LiAgAl2Sn2Se8 (space group Imm2), +0.5% uniaxial strain along [001] by HSE06 -> calculated smallest valence-to-conduction band gap at the same k-point 0.894 eV, median photon energy hν for optical transitions 5.351 eV
Hg2Cd3Se4Te (space group Imm2), +2% biaxial strain in the (100) plane, other dimensions held by HSE12 -> calculated smallest valence-to-conduction band gap at the same k-point 0.787 eV
PdSe2Br6 (space group P-1) by HSE06+D3 -> calculated smallest valence-to-conduction band gap at the same k-point 2.572 eV, G$_{Hill}$ 4.05 GPa, Young's modulus E in the Hill approximation 10.31 GPa, Poisson's ratio (Voigt–Reuss–Hill average) 0.274
C$_{22}$H$_{12}$N$_{2}$O$_{2}$S (space group #2), at 3 GPa by HSE06+D3(BJ) (remark: doubtful: the cell isn't fully relaxed) -> calculated smallest valence-to-conduction band gap at the same k-point 1.302 eV, harmonic average of the effective mass of holes over crystal directions 4.843 m_e
YIn5AlN7 (space group R3m), +2% biaxial strain in the (0001) plane by evGW0@r2SCAN -> calculated smallest valence-to-conduction band gap at the same k-point 1.164 eV
H5AsCl2 (space group Imm2) by rev-vdW-DF2 -> calculated smallest valence-to-conduction band gap at the same k-point 4.644 eV
Ge$_{2}$SiN$_{4}$ (space group #122), uniaxially strained by +2% along [001] by HSE06 -> calculated smallest valence-to-conduction band gap at the same k-point 4.429 eV, median photon energy hν for optical transitions 10.68 eV, strain energy E$_{s}$ 2.797 meV/atom, axial stress under uniaxial loading (tensile positive) 4.326 GPa
CaLa$_{2}$Nb$_{2}$O$_{9}$ (space group #139) by vdW-DF-C09 -> calculated smallest valence-to-conduction band gap at the same k-point 1.767 eV
VCoNiSi3 (space group R3m), +2.25% uniaxial strain along [1-100] by MN15 -> calculated smallest valence-to-conduction band gap at the same k-point 2.577 eV, median photon energy hν for optical transitions 4.558 eV
Cs$_{2}$PbTe$_{2}$ (space group #72) by HSE06 -> calculated smallest valence-to-conduction band gap at the same k-point 2.112 eV
Rb$_{2}$CsNbO$_{4}$ (space group #121), shear strain of +1.5% between the [001] and [100] directions by M06-SX -> calculated smallest valence-to-conduction band gap at the same k-point 5.028 eV
orpiment (As2S3) (space group P21/c), -3.6% uniaxial strain along [001], other dimensions held by TM -> calculated smallest valence-to-conduction band gap at the same k-point 2.134 eV; vs experiment: unstrained As2S3 (phase not stated): smallest direct gap 2.9 eV (single crystal, 10 K, strong direct-transition edge, optical absorption)
Ga4AlAs5 (space group I-4), +1.5% biaxial strain in the (001) plane, other dimensions held by HSE06@PBE -> calculated smallest valence-to-conduction band gap at the same k-point 1.216 eV; vs experiment: Al0.2Ga0.8As (alloy, F-43m): band gap 1.7 eV (film, host layers of quantum well solar cell)
C$_{6}$H$_{8}$N$_{2}$O$_{2}$ (space group #14), at 2 GPa by HSE06+D3(BJ) -> calculated smallest valence-to-conduction band gap at the same k-point 3.251 eV, harmonic average of the effective mass of holes over crystal directions 2.184 m_e
BAl3P4 (space group Amm2) by HSE06 -> calculated smallest valence-to-conduction band gap at the same k-point 1.796 eV, harmonic average of the effective mass of holes over crystal directions 0.337 m_e
C$_{12}$H$_{10}$Cl$_{2}$HgN$_{2}$O$_{4}$ (space group #2), at 0.5 GPa by DD-PBE0 -> calculated smallest valence-to-conduction band gap at the same k-point 4.807 eV
C$_{8}$H$_{8}$I$_{4}$ (space group #14), uniaxially strained by +1% along [010] by rVV10 -> calculated smallest valence-to-conduction band gap at the same k-point 2.266 eV
rubidium niobate (space group #160) by HSE06 -> calculated smallest valence-to-conduction band gap at the same k-point 5.111 eV
Sr2OTe (space group P4/nmm) by PBEsol+D3(BJ) -> calculated smallest valence-to-conduction band gap at the same k-point 1.858 eV
Ruddlesden-Popper barium orthostannate, +2% [110] uniaxial strain, lateral dimensions fixed by HSE06 -> calculated smallest valence-to-conduction band gap at the same k-point 4.618 eV, median photon energy hν for optical transitions 10.34 eV, strain energy E$_{s}$ 3.392 meV/atom, axial stress under uniaxial loading (tensile positive) 3.502 GPa
C$_{14}$H$_{14}$B$_{2}$N$_{2}$O$_{12}$Pt (space group #2), at 1.5 GPa by HLE17 -> calculated smallest valence-to-conduction band gap at the same k-point 2.145 eV
monoclinic aluminum niobate, shear strain of +1.5% between the [100] and [010] directions by DD-RSH-CAM -> calculated smallest valence-to-conduction band gap at the same k-point 7.093 eV
LiSr$_{2}$AuO$_{4}$ (space group #123), (001) plane strained biaxially by +1% by LDA -> calculated smallest valence-to-conduction band gap at the same k-point 1.300 eV
Ca$_{6}$HfS$_{8}$ (space group #225), uniaxially strained by +3% along [111] by LDA -> calculated smallest valence-to-conduction band gap at the same k-point 2.048 eV
cadmium cyanamide (space group #122) by HSE06@PBE -> calculated smallest valence-to-conduction band gap at the same k-point 4.090 eV
Rb$_{2}$PbCl$_{4}$ (space group #12) by PBE0 -> calculated smallest valence-to-conduction band gap at the same k-point 5.184 eV
Pb$_{2}$HfZrO$_{6}$ (space group #123), lattice fixed to that of Pb$_{2}$HfTiO$_{6}$ by evGW0@r2SCAN -> calculated smallest valence-to-conduction band gap at the same k-point 2.707 eV
Ba$_{4}$As$_{2}$O (space group #107) by GW (G0W0 from r2SCAN) -> calculated smallest valence-to-conduction band gap at the same k-point 1.361 eV
CBrN (space group #129) by DSH -> calculated smallest valence-to-conduction band gap at the same k-point 9.132 eV
GeBiSbTe4 (space group Cm), -1.2% biaxial strain in the (100) plane by HSE06 -> calculated smallest valence-to-conduction band gap at the same k-point 0.508 eV; vs experiment: unstrained GeBiSbTe4 (trigonal, R-3m): band gap 0.2 eV
K$_{3}$NaAu$_{2}$As$_{2}$ (space group #6), at 4 GPa by B3LYP -> calculated smallest valence-to-conduction band gap at the same k-point 1.976 eV
Li2SiTeO6 (space group R3) by r2SCAN -> calculated smallest valence-to-conduction band gap at the same k-point 4.596 eV